First-principles data

LaTa(PO4)2(SO4) (Cc)
functional: HSE06
calculated minimum direct band gap: 4.80 eV
calculated band gap with SOC: 4.76 eV
theoretical density: 3.74 g/cm³
energy relative to competing phases: 59 meV per atom

SnAlCuS$_{4}$ (P4$_{1}$22)
functional: HSE06
calculated minimum direct band gap: 1.83 eV
calculated band gap with SOC: 1.76 eV

Zn$_{2}$MgTe$_{3}$ (Imm2)
functional: HSE06
calculated minimum direct band gap: 2.49 eV

Er$_{3}$O$_{2}$F$_{5}$ (Pnma)
functional: HSE06
remark: 4f levels left out
calculated minimum direct band gap: 7.56 eV
calculated band gap with SOC: 7.56 eV